DFT results

We ran rev-vdW-DF2 on SiHI2 on silicon-terminated CoSi2(111) with a pre-existing 1,4-diisopropyl-1,4-diazabutadiene (iPr-DAD) coverage of 0.7 per nm² (1.49 nm² cell, iPr-dad: 1,4-diisopropyl-1,4-diazabutadiene) and found that its nearest surface Co distance from adsorbate Si is 2.27 angstrom, its shortest bond from adsorbate Si to surface Si is 2.82 angstrom, its longest intra-adsorbate I-Si bond length is 2.58 angstrom and its Si-H bond length of the adsorbed species is 1.50 angstrom.

When SiH3SiH2 adsorbed on (100)-oriented, Co/Si-terminated CoSi after prior adsorption of 4.3 PF3 per nm² (in-plane cell area 1.17 nm²) is calculated with rev-vdW-DF2, the nearest surface Co distance from adsorbate Si is 2.18 angstrom, the shortest bond from adsorbate Si to surface Si is 2.42 angstrom, the nearest surface Si distance from adsorbate H is 1.65 angstrom, the nearest surface Co distance from adsorbate H is 1.54 angstrom, the longest intra-adsorbate Si-H bond length is 1.81 angstrom and the adsorbate Si–Si bond length is 2.38 angstrom.